DFT results

[HSE06] BaAuP (Cmcm): calculated band gap = 0.22 eV